An ordered monolayer of the alcohol C4H10O (R-OH → RO* + H*, R = butyl, H* on a surface anion) on clean hexagonal La2O3(0001) slab was studied in optB88-vdW on rev-vdW-DF2 geometries (remark: this kind of calculation missed its lab check; at one density or more, includes a rearrangement of the surface), where its grafting density giving the lowest per-molecule energy (of 2.99, 3.74 and 4.99) equals 3.74 molecules/nm². Within r²SCAN ΔSCF on r²SCAN+rVV10 geometries, a Si atom (in Cl5Si2; bonded to 3 Cl and Si) of the adsorbed product of the step O-H* + Si2Cl6 → O-Si(SiCl3)Cl2* + HCl (SiCl3 = trichlorosilyl) on (010) β-Ga2O3 hydroxylated to 5.8 bridging and 5.8 terminal OH/nm² (adsorption density 0.73 nm⁻²) (remark: not checked against measurements; the product may have lower forms) is found to have a Si 2p3/2 binding energy minus that of Si bonded to 3 Cl and Si in gaseous Si2Cl6 of -1.55 eV, a Si 2p3/2 chemical shift in the initial-state approximation, referenced to silicon bonded to 3 Cl and one Si in the free Si2Cl6 molecule of -0.73 eV and a Si 2p3/2 BE shift due to final-state effects (ref. Si bound to 3 Cl and Si in Si2Cl6 vapour) of -0.82 eV.